Computed values

Crystal & observed & Theory & Remark & Result \\
\hline
Ag(001)/tetragonal zirconia-type ZrO$_2$(101) & Ag on ZrO2: work of adhesion 0.43 J/m² (liquid metal) & r2SCAN+rVV10 & this method failed a lab check: a work of adhesion's change between two substrates & reversible work per unit area to separate the interface into two free surfaces 0.720 J/m^2; interfacial work of adhesion (bounded above by 2γ of the metal) 0.722 J/m^2; Young contact angle θ$_Y$ 116 deg \\
TiN(100) [Fm$\bar{3}$m] on a NiSi(111) [Pnma] substrate & - & r2SCAN+rVV10 & - & work per unit area to separate the interface into two free surfaces 2.31 J/m^2; minimum distance across the interface d$_{min}$ 1.93 angstrom; ΔΦ (TiN relative to NiSi) -1.71 eV \\